Simulation summary

Within r2SCAN, an O atom (bonded to 1 In and 2 Ga; 3.06 Å from the defect) at an O vacancy holding one H (charge +1; as H on metal; the missing O was bonded to 1 In and 2 Ga; nearest metals Ga at 1.8 Å, Ga at 2.0 Å, In at 2.5 Å, In at 3.2 Å and Zn at 3.2 Å) in amorphous InGaZnO4 (cooled at 270 K/ps) (remark: such values missed their lab check; a learned potential made the glass; includes a lasting rearrangement of the glass) is found to have a ¹⁷O quadrupole coupling C_Q (eQV_zz/h) of 5.61 MHz and an asymmetry parameter η of the electric field gradient tensor of 0.22.